Simulation summary

In experiments on Ge0.6Si0.4 (alloy, amorphous), the optical gap is 1.41 eV (film, hydrogenated alloy). Si-site Al (site 1 of 2) in tetragonal ordered Ge$_{0.6}$Si$_{0.4}$ in No. 119 (1 out of 20) was studied in HSE06 hybrid DFT, where its calculated widest gap near the Fermi level equals 0.885 eV and its calculated gap between filled and empty levels equals 0.000 eV.

Neutral Ni on the Y site in rhombohedral Y$_2$IrNi$_3$ in No. 166 (24-atom supercell, elemental reference states) was studied in HSE06 hybrid DFT (remark: doubtful: it includes the strain energy of another functional's geometry), where its defect formation energy equals 1.51 eV.

Within HSE12s, orthorhombic W$_2$NiB$_2$ (010) in No. 71 (6.8 Å thin film) (remark: doubtful) is found to have a density of states within about 0.2 eV of the Fermi level of 0.216 states/eV per atom.

Ga substituting for Cd in Cu2CdSiS2Se2 in C2 (1 in 4) was studied in r2SCAN meta-GGA, where its lattice constant a equals 11.82 Å, its lattice constant b equals 5.598 Å, its lattice constant c equals 5.607 Å, its mean distance from the doped site to its 4 nearest neighbours equals 2.556 Å and its change in volume per atom equals -0.358 %.